Calculated properties

## NiCu₃ in R3̄m, +0.5% biaxial strain in the (0001) plane
DFT-PBE results
theoretical band gap E_g: 0.00 eV
measured: unstrained Cu0.75Ni0.25 (alloy, Fm-3m): band gap 0 eV (metallic, no gap)

## Li₂TaPO₆ in R3̄
r2SCANh results
theoretical band gap E_g: 4.87 eV

## Nb₂O₅ in Pbam
DFT-HSE06 results
theoretical band gap E_g: 4.01 eV
measured: Nb2O5 (phase not stated): band gap 3.48 eV

## ScN in P6₃/mmc, started as P-3m1
DFT-r2SCAN results
theoretical band gap E_g: 0.00 eV
measured: ScN (Fm-3m): band gap 0.9 eV

## HfSnO₄ in Cmmm, +1% biaxial strain in the (001) plane, other dimensions held
DFT-PBE results
theoretical band gap E_g: 2.01 eV

## Sc₅NiN₆ in P3̄m1
DFT (LDA) results
theoretical band gap E_g: 0.00 eV

## Ti₆CN₅ in C2/m, +1.5% biaxial strain in the (001) plane
DFT-PBE results
theoretical band gap E_g: 0.00 eV

## Zr₂Nb₃N₅ in R3̄m, on the lattice of Ti2Nb3N5
DFT-r2SCAN results
theoretical band gap E_g: 0.00 eV